Simulation summary

We ran r2SCAN+rVV10 on the reaction Ta-O + HCl → Ta-Cl + H-O of one molecule with one Ta-O bond in a-Ta2O5 (at one 2.01 Å bond picked for a low transition state, with the attacked Ta bonded to 5 O, and the leaving O to 3 Ta at angles of 100° and 141° to the bond) (remark: a learned potential made the glass; the attacked bond doesn't fully break) and found that its zero-point correction to the transition-state energy (relative to the free gas and the empty glass) is 0.02 eV and its zero-point correction to the reaction energy (from the free gas and the empty glass) is 0.15 eV. We ran r2SCAN+rVV10 on the reaction Si-H + NH3 → Si-NH2 + H2 of one molecule with one Si-H bond in Si-rich a-SiN:H with 13 at.% H (Si52N56H16 model) (at one 1.48 Å bond picked as typical, with the attacked Si bonded to H at 1.48, N at 1.75, N at 1.77 and Si at 2.41 Å, and the leaving H to 1 Si) (remark: the glass is a bond-switching model) and found that its zero-point correction to the transition-state energy (relative to the free gas and the empty glass) is -0.03 eV.